{"compound": "rock-salt SmS", "space_group": "Fm-3m", "system": "4f states included as valence states", "method": "r2SCANh", "spin moment of Sm [μB]": 5.79}